First-principles data

formula	space group	case	method	result
Al4AsP3	P-43m	+1.5% biaxial strain in the (111) plane, other dimensions held	MACE-MPA-0 (machine-learned potential)	lowest optical-branch frequency at the BZ center (negative for an imaginary mode) 129.6 cm⁻¹
CdI2-type tin diselenide	-	+1% biaxial strain in the (0001) plane	PBE+D3(BJ)	lowest optical-branch frequency at the BZ center (negative for an imaginary mode) 125.8 cm⁻¹
ZrSiC2	P3m1	-	SevenNet-0 (machine-learned potential)	lowest optical-branch frequency at the BZ center (negative for an imaginary mode) 63.18 cm⁻¹
NbZr3O8	P-4m2	-	MACE-MPA-0 (machine-learned potential)	lowest optical-branch frequency at the BZ center (negative for an imaginary mode) -65.91 cm⁻¹
CaSnMoO6	P312	-	DFT (PBEsol)	lowest optical-branch frequency at the BZ center (negative for an imaginary mode) 45.24 cm⁻¹; one-third of the trace of the high-frequency dielectric tensor 4.929; directionally averaged long-wavelength refractive index 2.220; optical anisotropy Δn (ne − no) -0.408
WPCl	-	sheet	DFT (PBEsol)	lowest optical-branch frequency at the BZ center (negative for an imaginary mode) 220.6 cm⁻¹
BaCdPF	P4/nmm	-	DFT-LDA	lowest optical-branch frequency at the BZ center (negative for an imaginary mode) 63.45 cm⁻¹
antimony sulfide	-	two-dimensional crystal	DFT (PBEsol)	lowest optical-branch frequency at the BZ center (negative for an imaginary mode) 55.79 cm⁻¹